{"formula": "monoclinic ordered In₀.₄Al₀.₆P₀.₈As₀.₂", "sg": "Cm, no. 8", "case": "In-site Hf, 1 in 6", "xc": "revPBE", "remark": "doubtful: the moment doesn't fit the electron count, so bands are partly filled on this k-mesh", "total spin magnetic moment of the cell [μ_B]": 0.667, "maximum local spin moment [μ_B]": 0.251}